Formula & Symmetry & Case & Functional & Surface energy σ [J/m²] \\
\hline
LaInSb2 & P2_1/m, No. 11 & (001) surface & r2SCAN+rVV10 & 0.8 \\
Si5C2N4 & Cm & (010) surface & r²SCAN & 2.9 \\
Sc2ZnAl & Fm-3m, No. 225 & (111) surface & r2SCAN+rVV10 & 1.7 \\
AgCuHgGeTe4 & I-4, No. 82 & (112) surface & r2SCAN+rVV10 & 0.5 \\
tetraarsenic pentasulfide & P2_1/m, No. 11 & (10-2) surface & r2SCAN+rVV10 & 0.2 \\
MgAl2SiAs4 & Pmn2_1, No. 31 & (230) surface & r²SCAN & 0.7 \\
CuTi3S6 & R-3, No. 148 & (0001) surface & r²SCAN & 0.3 \\
AlTi3Nb2N3 & P4/mmm & (001) surface & r²SCAN & 1.6 \\
SmNiBN & P4/nmm, No. 129 & (110) surface, spin polarisation off & r²SCAN & 1.5 \\
MgBe4Se4S & R3m, No. 160 & (11-23) surface & r2SCAN+rVV10 & 0.8 \\
Ca3MgZn6N6F2 & R3m, No. 160 & (11-20) surface & r²SCAN & 1.4 \\
thorium(IV) phosphide & I-43d, No. 220 & (100) surface & r²SCAN & 1.3 \\
SrAs & P-62m, No. 189 & (10-10) surface & r2SCAN+rVV10 & 1.0 \\
kagome iron monostannide & P6/mmm, No. 191 & (10-10) surface & r²SCAN & 1.0 \\
BeCdZn2P4 & P2_1, No. 4 & (100) surface & r²SCAN & 0.6 \\
cadmium diarsenide & Pna2_1, No. 33 & (201) surface & r²SCAN & 0.5 \\